DFT results

Compound & Space group & Functional & Remark & Result & experimental value \\
\hline
Nd$_{2}$Co$_{2}$Al & P4/mbm, #127 & DFT-r2SCAN & - & bulk modulus 59 GPa & - \\
NbMo$_{4}$As$_{4}$ & I4/m, #87 & r2SCAN+rVV10 & - & net moment 0.0 μB/atom & - \\
ZnSc$_{2}$GeS$_{6}$ & P2$_{1}$/c, #14 & DFT-r2SCAN & - & density 3.03 g/cm³; energy above competing phases 38 meV/atom; cohesive energy 4.49 eV/atom & - \\
Mo$_{3}$Ge$_{2}$Si$_{4}$ & P4/nmm, #129 & DFT-r2SCAN & - & energy of formation -0.3 eV/atom & - \\
BaLa$_{9}$Al$_{2}$N$_{8}$ & P4/nmm, #129 & DFT-r2SCAN & - & energy of formation -1.3 eV/atom & - \\
full-Heusler Ru$_{2}$ZrSn & - & DFT-r2SCAN & - & shear modulus 115 GPa; Young's modulus 291 GPa & - \\
Al$_{3}$O$_{4}$(OH) & P1, #1 & DFT-HSE06 & - & calculated least direct gap 7.30 eV & - \\
L21 Fe$_{2}$NbAl & - & DFT-HSE06 & - & calculated band gap 1.2 eV & - \\
Mg$_{2}$HfTiN$_{4}$(20$\bar{1}$) & C2/c, #15 & the study of adsorption in HSE06 (starting from r2SCAN+rVV10's structures) & - & adsorption energy of CO by HSE06 -0.73 eV & - \\
Sc$_{2}$Mg$_{2}$Ru(001) & I4/mmm, #139 & r2SCAN+rVV10 & - & surface energy 0.9 J/m2 & - \\
PdCu$_{2}$Be$_{6}$ & I4$_{1}$/amd, #141 & r2SCAN+rVV10 & - & density 5.80 g/cm³; energy above competing phases -1 meV/atom; cohesive energy 4.25 eV/atom; states at Fermi level 0.20 per eV per atom & - \\
MnScVO$_{4}$ & P4$_{1}$22, #91 & DFT-r2SCAN & the magnetic order is undecided & largest atomic moment 3.96 μB; magnetisation 0.44 T; lead of parallel spins over the best other order -38 meV per magnetic atom & - \\
Ti5Ta3Al2B4C4 & P63/mmc & DFT-r2SCAN & - & energy of formation -0.9 eV/atom & - \\
ZrW$_{2}$O$_{8}$ & P$\bar{1}$, #2 & r2SCAN+rVV10 & - & shear modulus 55 GPa; Young's modulus 133 GPa & - \\
Cu2RhSiTe4 & I-42m & DFT-HSE06 & - & energy of formation -0.2 eV/atom & - \\
α-N$_{2}$O$_{4}$ & - & derived from HSE06, and from the study of self-trapping (r2SCAN+rVV10, with the carrier's self-interaction removed), with any spin-orbit correction & - & calculated band gap, with any spin-orbit shift, less the depth of the self-trapped hole's level 2.60 eV & - \\
Co$_{4}$GeP$_{3}$ & P2$_{1}$/m, #11 & DFT-r2SCAN & - & energy of formation -0.4 eV/atom & - \\
GaAl3Te6 & Pm & r2SCAN+rVV10 & - & shear modulus 9 GPa; Young's modulus 23 GPa & - \\
Sc$_{2}$SiTe & Cmcm, #63 & DFT-r2SCAN & - & density 4.61 g/cm³; energy above competing phases 27 meV/atom; cohesive energy 4.84 eV/atom; states at Fermi level 0.46 per eV per atom & - \\
chalcopyrite ZnGeP$_{2}$ & I$\bar{4}$2d, #122 & r2SCAN+rVV10 & - & density 4.21 g/cm³; energy above competing phases -44 meV/atom; cohesive energy 3.49 eV/atom & density = 4.17 g/cm³ (chalcopyrite) \\
NaZr$_{3}$O$_{2}$N$_{2}$ & P6$_{3}$/mmc, #194 & DFT-r2SCAN & - & energy of formation -2.3 eV/atom & - \\
V$_{2}$Mo$_{3}$Te$_{10}$ & C2/m, #12 & r2SCAN+D4 & - & volume 26 Å³/atom & - \\
Rh2InGa & P4/mmm & revTPSS & - & energy of formation -0.6 eV/atom & - \\
Zr$_{3}$CdB$_{4}$ & P$\bar{6}$m2, #187 & DFT-r2SCAN & - & shear modulus 65 GPa; Young's modulus 172 GPa & - \\
BaSc$_{8}$Sn$_{2}$Te$_{8}$ & P2/m, #10 & DFT-r2SCAN & - & surface energy of the lowest termination of the easiest face 0.42 J/m²; work function of the lowest termination of the easiest face 1.24 eV & - \\
Na$_{7}$O$_{3}$(OH) & R3m, #160 & r2SCAN+rVV10 & - & volume 14 Å³/atom & - \\
La$_{4}$AcNi$_{2}$Pd$_{2}$In & P2/m, #10 & DFT-r2SCAN & - & energy of formation -0.5 eV/atom & - \\
ordered In$_{0.75}$Al$_{0.25}$Sb & P$\bar{4}$3m, #215 & r2SCAN+rVV10 & - & density 5.37 g/cm³; energy above competing phases 6 meV/atom; cohesive energy 3.06 eV/atom & - \\
Sr3In4Se5 & P-3m1 & r2SCAN+rVV10 & - & bulk modulus 39 GPa & - \\
OsSeS & Pmn21 & DFT-r2SCAN & - & volume 17 Å³/atom & - \\
LaY$_{3}$N$_{4}$ & P4/nmm, #129 & DFT-PBEsol & - & net moment 0.0 μB/atom & - \\
Zn$_{7}$Be$_{24}$SiTe$_{32}$ & P$\bar{4}$3m, #215 & r2SCANh & - & energy of formation -0.5 eV/atom & - \\